rev-vdW-DF2 gives the reaction Mo(N(CH3)2)4* → Mo(CH3NCH2)(N(CH3)2)3* + H* on Mo(110) precovered with 4.6 NH per nm² (1.75 nm² cell) (remark: this method missed its lab check on clean surfaces' barriers) a forward barrier Ea,fwd, referenced to the adsorbed reactant of 0.37 eV, an Ea,app (from the gas-phase reactant) of -2.55 eV and a transition-state energy relative to that on the clean surface, both referenced to the gas phase of 1.07 eV.
harmonic transition-state theory on optB88-vdW//rev-vdW-DF2 predicts that the surface reaction Si3H8_ads + F_ads → SiH3SiH2SiH2_ads + HF_ads on Ru/Si-terminated CsCl-structure RuSi(110) (remark: the same calculation in rev-vdW-DF2 missed its lab check on barriers; an adsorbate has partly split; a lower minimum lies just before the saddle) has a log10(kf/s⁻¹) at 200 °C, per site at unit coverages of -2.2, a log10(kf/s⁻¹) at 300 °C, per site at unit coverages of 0.5 and a log10(kf/s⁻¹) at 400 °C, per site at unit coverages of 2.3.
rev-vdW-DF2 predicts that a vacancy of Sb in free-standing monolayer antimonene (buckled honeycomb) (remark: depends on the cell's size; such values missed their lab check) has a (+1/0) donor level above the valence band of 0.02 eV, a (+1/0) donor level below the conduction band of 1.20 eV and a (+1/0) charge transition level relative to the vacuum level of -4.94 eV.
transition-state theory on r²SCAN+rVV10 predicts that the reaction Si-N + NH3 → Si-NH2 + H-N of one molecule with one Si-N bond in amorphous Si3N4 (at one 1.8 Å bond picked for a low transition state, with the attacked Si bonded to 4 N, and the leaving N to 3 Si at angles of 114° and 115° to the bond) (remark: not checked against measurements; a learned potential made the glass; other bonds change too; may be several orders of magnitude too high; the attacked bond doesn't fully break; no tunnelling or back reaction) has a decadic logarithm of the rate in s⁻¹, normalised per bond, with the dissolved molecules in equilibrium with 1 bar of gas at 25 °C of -13.8.
PBEsol predicts that the band of the symmetric Si-O stretch of OH bonded to Si (mixed with the Si-O stretch of OH bonded to Si; motion of the slab's own bonds; one mode per cell) on a-SiO2 surface at a coverage of 4.1 OH/nm² (A_cell = 1.5 nm²) (remark: not checked against measurements; one small patch, and a learned potential made the glass) has an absolute IR intensity A per cell (E-field perpendicular to the surface) of 12 km/mol.
RPBE//r²SCAN+rVV10 predicts that the reaction Hf* + F* + CF3COOH(g) → Hf(CF3COO)* + HF(g) at a top Hf atom (originally bonded to already come out onto the surface, 6.3 Å from its site, and has 6 F) on fluorinated monoclinic HfO2(-111) surface at a F coverage of 18.3 nm⁻² (for a reconstructed variant of the surface, lateral cell area 1.31 nm²) (remark: not checked against measurements; the surface has many rebuilt forms, and lower ones may exist; the surface is metastable, as it has a lower form) has a reaction energy of ligand uptake of 1.29 eV.
transition-state theory on r²SCAN-D4//PBE0-D3(BJ) gives the gas-phase reaction SiCl3(NHtBu) → SiCl3(NH2) + Me2C=CH2 (remark: not checked against measurements) a log10 of the high-pressure-limit rate constant in s⁻¹ at 200 °C of -12.9, a log10 of the high-pressure-limit rate constant in s⁻¹ at 300 °C of -8.2 and a log10 of the high-pressure-limit rate constant in s⁻¹ at 400 °C of -4.9.
r2SCAN gives a single Co atom inserted into an amorphous SiCN:H network with 39 at.% H (charge state +2, EF at midgap, averaged over the lowest-energy site of each cell) (remark: not checked against measurements; the glass is a bond-switching model; the glass settled further in some cells) an insertion energy relative to bulk Co of 4.20 eV and a dissolution energy with respect to a free Co atom of -0.43 eV.
rev-vdW-DF2 predicts that adsorbed NH on Si-terminated IrSi(011), with lattice axes ordered b < a < c (lateral cell area: 1.57 nm²) (remark: not checked against measurements; the surface itself rearranges; at best metastable in rev-vdW-DF2; the thin slab's top layer has slid) has an average formation energy per adsorbate with respect to NH3 and H2 gases, 17.8 adsorbates/nm² of 0.78 eV.
RPBE//rev-vdW-DF2 gives the reaction Ni(iPr-amd)2* → Ni(iPr-amd)* + iPr-amd* on Al/Ni-terminated NiAl(110) (iPr-amd: N,N'-diisopropylacetamidinate) (remark: the barrier may be far too high, as the path may not begin at the reactant's lowest pose; only an estimate, as no saddle converged; the reactant is unbound in this method, so this means little) a forward barrier Ea,fwd, referenced to the adsorbed reactant of 1.23 eV.
HSE06 on r²SCAN geometries predicts that an O atom (bonded to 2 Ga and 2 Zn; 3.89 Å from the defect) at an O vacancy holding two H (charge 0; as two H on metals; the missing O was bonded to 2 In, 1 Ga and 1 Zn; nearest metals Zn at 1.9 Å, Ga at 2.1 Å, In at 2.5 Å, In at 3.1 Å and In at 3.6 Å) in amorphous In-Ga-Zn oxide (In:Ga:Zn = 3:2:1) (remark: such values missed their lab check; a learned potential made the glass) has a ¹⁷O C_Q of -3.79 MHz.
PBE0-D3(BJ)//ωB97X-D3(BJ) gives gaseous Zn(Me-amd)2 (name: bis(N,N'-dimethylacetamidinato)zinc) (remark: not checked against measurements) a first vertical ionization energy of 6.82 eV and an AIE of 6.79 eV.
CCSD(T)//ωB97X-D3(BJ) predicts that the gas-phase dissociative ionization e⁻ + Mo(allyl)(CO) → Mo(allyl) + CO⁺ + 2 e⁻ (remark: not checked against measurements; some of this molecule's thresholds have a large triples correction; a ground state's spin is unsure) has a minimum energy thermochemically required for the reaction at 0 K of 15.61 eV.
r2SCAN gives an In atom (neighbours O at 2.00, 2.07, 2.12, 2.16 and 2.39 Å; nearest metal In at 3.19 Å; 2.89 Å from the defect) at interstitial H (charge 0; as H on metal; nearest metals Ga at 1.9 Å, Zn at 2.6 Å, Ga at 2.7 Å, Ga at 2.8 Å and In at 2.9 Å) in non-crystalline In–Ga–Zn oxide with [In]:[Ga]:[Zn] = 2:1:1 (remark: a learned potential made the glass; this method's Ga and In couplings were 30 to 70% too small in two measured radicals; the isotropic part lacks core polarization; this form is never the stable one in HSE06) an isotropic hyperfine constant A_iso of ¹¹⁵In of -30.1 MHz, a smallest-magnitude eigenvalue of the In-115 hyperfine matrix of -29.6 MHz, a principal ¹¹⁵In hyperfine coupling constant of intermediate magnitude of -30.2 MHz and a largest-magnitude principal value of the ¹¹⁵In hyperfine tensor of -30.7 MHz.
r2SCAN predicts that an O atom (bonded to 4 In; 3.18 Å from the defect) at interstitial H (charge +1; as a hydroxyl; nearest metals In at 2.5 Å, In at 2.6 Å, In at 2.8 Å, In at 2.9 Å and In at 2.9 Å) in amorphous In-Ga-O with In:Ga = 3:1 (remark: such values missed their lab check; a learned potential made the glass) has a ¹⁷O C_Q of -2.55 MHz and an asymmetry parameter of the nuclear quadrupole interaction of 0.56.
r²SCAN-D4/SMD//B3LYP-D4 gives the aqueous cleavage of the Si-O bond of Si(SiH3)3-OH (a cluster model of silicon) by F⁻ (1 M etchant, 3 more waters treated explicitly, associative channel) (remark: this method missed its lab check; the change with temperature is unreliable) a log10 k (Eyring, per bond, k in s⁻¹, 80 °C, 1 M etchant) of 0.5.
scalar-relativistic r²SCAN predicts that a free pair of neutral iron and ruthenium atoms (lowest state identified, spin-unrestricted SCF) has a ⟨S²⟩ value at R = 0.25 Å of 2.00, a ⟨S²⟩ value at R = 0.3 Å of 0.00, a ⟨S²⟩ value at R = 0.35 Å of 0.00, a ⟨S²⟩ value at R = 0.4 Å of 2.01, a ⟨S²⟩ value at R = 0.45 Å of 2.03 and a ⟨S²⟩ value at R = 0.5 Å of 2.01.
HSE06 on r²SCAN geometries predicts that an O atom (bonded to 4 In; 1.66 Å from the defect) at interstitial H (charge +1; as a hydroxyl; nearest metals Zn at 2.4 Å, In at 2.5 Å, Zn at 2.6 Å, In at 2.6 Å and In at 2.7 Å) in amorphous In-Zn oxide (In:Zn = 1:1) (remark: such values missed their lab check; a learned potential made the glass; the sign means little, as η is near 1) has a ¹⁷O C_Q of -1.34 MHz.
HSE06 on r²SCAN+rVV10 geometries predicts that Sc-doped rocksalt GaN with 16.7% of the cation sites substituted (stress-free, Ga40Sc8N48 SQS supercell, one configuration) (remark: not checked against measurements) has a ΔEv relative to wurtzite (anion alignment) of 0.45 eV and a CBM offset from the wurtzite phase with alignment at the anions of -0.43 eV.
ωB97M-V//ωB97X-D3(BJ) predicts that the gas-phase dissociation InCl(OEt)⁺ → In(OEt) + Cl⁺ (remark: not checked against measurements; the ion is at best metastable) has a 0 K dissociation energy of 7.50 eV.
LAK on r²SCAN geometries gives a Zn atom (bonded to 4 O; 3.26 Å from the defect) at interstitial H (charge -1; as a hydroxyl; nearest metals Zn at 2.5 Å, Zn at 2.7 Å, Zn at 2.8 Å, Ga at 2.9 Å and Ga at 3.0 Å) in amorphous Ga-Zn-O with Ga:Zn = 1:2 (remark: such values missed their lab check; a learned potential made the glass; it may ionize in a larger cell; metals trap two of the electrons, and in HSE06 such forms are almost never as stable as charge +1) a ⁶⁷Zn quadrupole coupling constant (C_Q) of 23.7 MHz.
ωB97X-D3(BJ) gives gaseous Mo(NCMe)2⁻ (quartet, anion of: bis(acetonitrile)molybdenum) a zero-point energy EZP of 2.437 eV.
PBEsol gives Pca2₁ Hf0.5Zr0.5O2 with 18.8% Ga on cation sites, compensated by vacancies on 4.69% of O sites (zero stress, single Hf13Zr13Ga6O61 SQS, single domain, axis 1 ∥ long axis, axis 3 ∥ P (fluorite reference)) (remark: not checked against measurements) a stiffness coefficient C44 of 69 GPa, a stiffness coefficient C55 of 49 GPa and a stiffness coefficient C66 of 84 GPa.
r²SCAN molecular dynamics predicts that one impact of a neutral 15 eV He atom on adsorbate-free W(100) (incident along the normal, on a line that passes 1.63 Å from W at the top and 1.06 Å from W 1.5 Å below the top, slab at 0 K) (remark: not checked against measurements; one trajectory, not a mean) has a number of target bonds broken and not re-formed of 0.00.